Computed values

Compound, Symmetry, System, Theory, Result
MgPt7Ge2Bi2, No. 139, -, r²SCAN, closest Pt–Ge contact distance 2.42 Å; closest Mg–Pt contact distance 2.79 Å; closest Pt–Bi contact distance 2.83 Å
NiVO(PO4)2, No. 62, -, r2SCAN+U, electron effective mass m* 39.00 m0
Na3Eu3AlP4, No. 186, europium-151 Mössbauer spectra, r²SCAN, δ(Eu) relative to EuF3 -10.0 mm/s; signed quadrupole coupling constant (QCC) of Eu -9.34 mm/s; principal component of the electric field gradient at the europium site -7.43 ×10²¹ V/m²; EFG asymmetry parameter η at the Eu site 0.70
Ca2MnAl2Si3O12(OH), No. 11, -, r2SCAN+U, mean atomic volume 10 Å3/atom